Simulation summary

Crystal & Space group & Functional & Remark & ΔE$_{mix}$ vs. C2/m CsMgTlTe$_2$ and C2/m CsMgKTe$_2$ [meV per atom] \\
\hline
Cs$_2$Mg$_2$KTlTe$_4$ & Cm & GGA-PBEsol & doubtful: the cell and its end members may not have kept one structure & 4.444 \\